Calculated properties

Task: estimate the RPBE//rev-vdW-DF2 result for CH<sub>3</sub>CHCC* → CH<sub>3</sub>CCC* + H* on Co/Si-terminated CoSi<sub>2</sub>(110) (remark: not checked against measurements).
Answer: energy change of the surface reaction, each species adsorbed on its own 0.05 eV

Task: estimate the r²SCAN result for O interstitial in amorphous In-Ga-Zn-O (In:Ga:Zn = 3:1:2) (at a site where it rests at charge 0 as a peroxide ion, with O bonded to Zn at 1.93 Å, In at 2.44 Å, and O bonded to In at 2.27 Å, In at 2.31 Å, In at 2.32 Å) (remark: a learned potential made the glass; not checked against measurements, and a related check on crystals missed; a single hole may be bound too weakly; one site in one model; includes a lasting rearrangement of the glass; a lower form of another sort isn't counted; the holes would rather be in the valence band).
Answer: double acceptor level (2-/1-) below E<sub>c</sub> 1.26 eV and double acceptor level (2-/1-) above E<sub>v</sub> -0.06 eV

Task: estimate the r²SCAN result for a Zn atom (with a share of the trapped electrons; neighbours O at 1.95, 1.96 and 2.07 Å; nearest metal Zn at 2.45 Å; 1.98 Å from the defect) at an O vacancy holding one H (charge -1; as H on metal; the missing O was bonded to 1 Ga and 3 Zn; nearest metals Zn at 1.7 Å, Ga at 1.9 Å, Zn at 1.9 Å, Zn at 2.0 Å and Zn at 3.5 Å) in amorphous gallium zinc oxide with an atomic Ga:Zn ratio of 1:2 (remark: a learned potential made the glass; it may ionize in a larger cell; metals trap two of the electrons, and in HSE06 such forms are almost never as stable as charge +1).
Answer: s-electron gain inside the atomic sphere vs. the same atom with no defect 0.08

Q: What does r²SCAN+rVV10//rev-vdW-DF2 give for the reaction AlH3(N(CH3)3)* → AlH2(N(CH3)3)* + H* on Al-terminated γ-TiAl(110) precovered with 8.8 CH3 per nm² (1.37 nm² cell) (remark: the same calculation in rev-vdW-DF2 missed its lab check on clean surfaces' barriers; the surface itself rearranges; the layer rearranges into a lower form than its reference; it may split as it lands; counts from the reactant's rearranged layer; the search may have missed a lower arrangement of the layer; may include a further rebuilding of the surface; the layer is metastable; the slab's lower magnetic state isn't used)?
A: The E<sub>a</sub> from the adsorbed reactant is 0.84 eV.

Task: estimate the optB86b-vdW on r²SCAN geometries result for Ga incorporated on the Ni sublattice (GaNi) in Ni<sub>3</sub>Si (trinickel silicide) (Pm-3m) (remark: not checked against measurements).
Answer: dissolution energy of Ga with elemental bulk Ga and Ni as reference states 0.19 eV

Task: estimate the r²SCAN result for an O atom (bonded to 1 In, 1 Ga and 2 Zn; 1.63 Å from the defect) at an O vacancy (charge +2; the missing O was bonded to 1 Ga and 3 Zn; nearest metals Ga at 1.8 Å, Zn at 2.0 Å, Zn at 2.3 Å, Zn at 2.5 Å and Ga at 2.9 Å) in amorphous InGaZnO_x (In/Ga/Zn molar ratio 1/1/4) (remark: such values missed their lab check; a learned potential made the glass).
Answer: ¹⁷O quadrupolar coupling constant C_Q 1.75 MHz and asymmetry parameter of the nuclear quadrupole interaction 0.76

Q: What does r²SCAN give for an ordered alloy with Si on 1 of 8 P sites in InP (indium monophosphide) (F-43m) (neutral In8P7Si cell of symmetry F-43m, in shear on (111) along [11-2], other stresses relaxed)?
A: The ΔV/V<sub>0</sub> at shear strain γ = 21% is -1.5 %, the ΔV/V<sub>0</sub> at shear strain γ = 24.5% is -2.0 %, the ΔV/V<sub>0</sub> at shear strain γ = 28% is -2.7 %, the ΔV/V<sub>0</sub> at shear strain γ = 31.5% is -3.4 %, the ΔV/V<sub>0</sub> at shear strain γ = 35% is -4.2 % and the ΔV/V<sub>0</sub> at shear strain γ = 38.5% is -5.1 %.

Q: What does r²SCAN+rVV10 give for the ligand transfer F* + SiCl3(CH3) → Cl* + SiFCl2(CH3), which hands Cl to a top Hf atom (originally bonded to 6 F) on HfF<sub>4</sub>(100) (1.52 nm² cell) (remark: this method missed its lab check on barriers; a more strongly bound state lies off this path)?
A: The overall barrier including desorption (largest rise from any state to a later one) is 0.86 eV.